Computed values

Hf5 Te4 (I4/m, no. 87), lanthanum replacing hafnium (13-fold site), x_La = 10% | DFT-HSE06 | density of states within about 0.4 eV of the Fermi level 0.506 states/eV per atom
Ir1 Sb2 Zr6 (P31m, no. 157), neutral zirconium on the antimony site, supercell size: 27 atoms | DFT-PBEsol | density of states within about 0.4 eV of the Fermi level 0.910 states/eV per atom
Ca2RhPt3Ga4 (P-4m2) | DFT-PBEsol | density of states within about 0.4 eV of the Fermi level 0.408 states/eV per atom
Ba1 La2 Zn3 (P4/mmm, no. 123), neutral zinc on the lanthanum site, supercell size: 24 atoms | WC | density of states within about 0.4 eV of the Fermi level 0.914 states/eV per atom
Al7 Co1 (P2/m, no. 10), germanium replacing aluminum (site 2 of 5), x_Ge = 3.57% | DFT-PBEsol | density of states within about 0.4 eV of the Fermi level 0.459 states/eV per atom
Hf5 Ru3 (P4/mmm, no. 123), iridium replacing ruthenium (site 1 of 2), 1 out of 12 | r²SCAN+SOC | density of states within about 0.4 eV of the Fermi level 0.672 states/eV per atom
La1 Si1 Ti1 (P4/nmm, no. 129) | SCAN+rVV10 | density of states within about 0.4 eV of the Fermi level 1.115 states/eV per atom
Al5 Mo1 Ru6 (Immm, no. 71), silver replacing ruthenium (next to 7 Al and 1 Mo), 1 out of 12 | DFT-HSE06 | density of states within about 0.4 eV of the Fermi level 0.216 states/eV per atom
Cu7 Y3 Zn2 (C2/m, no. 12), neutral yttrium vacancy (16-fold site), supercell size: 36 atoms | DFT-PBEsol | density of states within about 0.4 eV of the Fermi level 0.559 states/eV per atom
Al5 Co1 (I4/mcm, no. 140), neutral aluminum on the cobalt site, supercell size: 24 atoms | SCAN | density of states within about 0.4 eV of the Fermi level 0.335 states/eV per atom
As2 Cu2 U1 (P-3m1, no. 164), phosphorus replacing arsenic, 1 out of 18 | rVV10 | density of states within about 0.4 eV of the Fermi level 0.732 states/eV per atom | spin polarisation near the Fermi level 88.10 % | net spin moment of the cell 18.01 μB | largest spin moment on one atom 1.861 μB
CrAl (P4/nmm), neutral Cr vacancy, 32-atom cell | LAK (remark: doubtful: the cells may be in different spin or electronic states, so their differences needn't come from the stated change) | density of states within about 0.4 eV of the Fermi level 0.361 states/eV per atom